Sc2Co3Ge5(010) surface [Cmc2_1, #36], NSP calculation by GGA-PBEsol => E_vac − E_F 4.52 eV
Hf15ReO32 [P1, #1] by r²SCAN => bulk modulus K 196 GPa